First-principles data

formula; case; theory; remark; IAO atomic charge of germanium in the electronic ground state [e]
SiO₂ on Si₀.₇₅Ge₀.₂₅(001) pseudomorphic to Si; "Ge atom (bonded to 3 Si at 2.42 to 2.58 Å; 2.0 Å from the defect's centre; 6.3 Å into the Si0.75Ge0.25 from the interface) at a Ge vacancy (charge 0; 7.7 Å into the Si0.75Ge0.25 from the interface) in a stack"; HSE06; "one small model of the interface; the alloy is an ordered stand-in"; -0.06
HfO₂/SiO₂ on s-Si₀.₇₅Ge₀.₂₅(001) (pseudomorphic to Si); "Ge atom (bonded to 3 Si at 2.37 to 2.55 Å; 2.2 Å from the defect's centre; 3.3 Å into the Si0.75Ge0.25 from the Si0.75Ge0.25/SiO2 interface at the channel's upper face) at a Si vacancy (charge 0; 1.7 Å into the Si0.75Ge0.25 from the Si0.75Ge0.25/SiO2 interface at the channel's upper face) in a stack"; HSE06; "one small model of the interface; the alloy is an ordered stand-in; atoms move off their sites"; -0.08
GeO₂/Ge(001) stack; "Ge atom (bonded to 3 O at 1.75 to 1.78 Å and 1 Ge at 2.62 Å; 1.5 Å from the defect's centre; 2.3 Å into the amorphous GeO2 from the interface) at an O vacancy (charge 0; 2.6 Å into the amorphous GeO2 from the interface) in a stack"; HSE06; one small model of the interface; 1.25